DFT results

formula	symmetry	case	method	DOS within ~0.4 eV of EF [states/eV per atom]
trigonal As₂GaIn₂Sb	No. 156	neutral V_Sb defect, cell size N_atoms = 24	PBE+D3(BJ)	0.186